Computed values

gas-phase reaction Mo(N(CH3)2)4 + cyclo[NHSiH2NHSiH2] → Mo(cyclo[NSiH2NHSiH2])(N(CH3)2)3 + HN(CH3)2, second reactant: a molecular model of a silazane ring of two Si; surface modeled: silicon nitride / PBE0-D3(BJ)//ωB97X-D3(BJ) (remark: not checked against measurements; a structure keeps a stray imaginary mode) / reaction enthalpy at 298 K: -3.7 kJ/mol
gas-phase ligand exchange between Ir(hfac)(CO)₂ and AlCl₃ yielding IrCl(CO)₂ and Al(hfac)Cl₂, hfac: hexafluoroacetylacetonate / PW6B95-D3(BJ)//ωB97X-D3(BJ) (remark: not checked against measurements) / reaction enthalpy at 298 K: -24.5 kJ/mol
gas-phase reaction Ta(CH₃)₃Cl₂ + HBr → Ta(CH₃)₃BrCl + HCl / CCSD(T)//ωB97X-D3(BJ) (remark: the same calculation in ωB97M-V missed its lab check on transition metals' reaction enthalpies) / reaction enthalpy at 298 K: 1.0 kJ/mol
metathesis reaction HfH₂(CH₃O)₂ + BH₃ → HfH₃(CH₃O) + BH₂OCH₃ in the gas phase / ωB97M-V//ωB97X-D3(BJ) (remark: not checked against measurements) / reaction enthalpy at 298 K: 47.1 kJ/mol / Gibbs energy of reaction at 100 °C and 1 bar: 49.1 kJ/mol / Gibbs energy of reaction at 200 °C and 1 bar: 49.0 kJ/mol / Gibbs energy of reaction at 300 °C and 1 bar: 48.7 kJ/mol / Gibbs energy of reaction at 400 °C and 1 bar: 48.4 kJ/mol
gas-phase reaction BI(CH₃)₂ + HI → BI₂CH₃ + CH₄ / PW6B95-D3(BJ)//ωB97X-D3(BJ) / reaction enthalpy at 298 K: -53.5 kJ/mol
metathesis reaction TiH₃Cl + AlH₃ → TiH₄ + AlH₂Cl in the gas phase / PW6B95-D3(BJ)//ωB97X-D3(BJ) (remark: not checked against measurements) / reaction enthalpy at 298 K: 52.8 kJ/mol
the gas-phase ligand exchange Rh(hfac)(CO)2 + Zn(C2H5)2 → Rh(C2H5)(CO)2 + Zn(C2H5)(hfac), hfac: hexafluoroacetylacetonate / PW6B95-D3(BJ)//ωB97X-D3(BJ) (remark: not checked against measurements) / reaction enthalpy at 298 K: -8.3 kJ/mol
the gas-phase protolysis RuF5 + CH3CH2OH → Ru(CH3CH2O)F4 + HF / PBE0-D3(BJ)//ωB97X-D3(BJ) (remark: the same calculation in ωB97M-V missed its lab check on transition metals' reaction enthalpies) / reaction enthalpy at 298 K: -78.4 kJ/mol
gas-phase reaction SiHCl₂F + HF → SiCl₂F₂ + H₂ / PW6B95-D3(BJ)//ωB97X-D3(BJ) / reaction enthalpy at 298 K: -131.2 kJ/mol
metathesis reaction TaHF₄ + BH₃ → TaH₂F₃ + BH₂F in the gas phase / CCSD(T)//ωB97X-D3(BJ) (remark: not checked against measurements) / reaction enthalpy at 298 K: 40.3 kJ/mol
oxo-transfer reaction NiCl₂ + N₂O → NiOCl₂ + N₂ in the gas phase / r2SCAN-D4//ωB97X-D3(BJ) (remark: the same calculation in ωB97M-V missed its lab check on transition metals' reaction enthalpies) / reaction enthalpy at 298 K: 24.3 kJ/mol
the gas-phase reaction CH3CH2NCH2 → CH2NCH2 + CH3 / ωB97M(2)//PBE0-D3(BJ) (remark: not checked against measurements) / reaction enthalpy at 298 K: 333.4 kJ/mol